hexagonal PuNi2Ga (P6_3/mmc) was studied in r2SCAN+rVV10, where its elastic shear modulus equals 44 GPa and its modulus of elasticity in tension equals 116 GPa.

orthorhombic Cu8Cd4Sn3OsTe8Se8 (Imm2) was studied in r2SCAN+rVV10, where its elastic shear modulus equals 21 GPa and its modulus of elasticity in tension equals 56 GPa.

Within r2SCAN+rVV10, orthorhombic ScWOs (Imma) is found to have an elastic shear modulus of 80 GPa and a modulus of elasticity in tension of 216 GPa.

Within r2SCAN+U, orthorhombic CaCoGeO4 (Pnma) is found to have an elastic shear modulus of 48 GPa and a modulus of elasticity in tension of 125 GPa.

triclinic Zr15TaO32 (P1) was studied in r2SCAN, where its elastic shear modulus equals 93 GPa and its modulus of elasticity in tension equals 242 GPa.

In24HfAs7Se24 (P1) was studied in r2SCAN+rVV10, where its elastic shear modulus equals 15 GPa and its modulus of elasticity in tension equals 38 GPa.

Within r2SCAN+rVV10, Ag2MgSnS4 (Pc) is found to have an elastic shear modulus of 14 GPa and a modulus of elasticity in tension of 38 GPa.

Within r2SCAN, monoclinic CoNi3Ge4 (P2_1/m) is found to have an elastic shear modulus of 74 GPa and a modulus of elasticity in tension of 192 GPa.